Formula  Space group  Case  Functional  Mean radial displacement of the defect's first coordination shell (positive outward) [Å]  Largest atomic shift in the host crystal [Å]
Ni₆Zn₂C  #225  neutral Zn vacancy (VZn), supercell of 36 atoms  r2SCAN  -0.012  0.048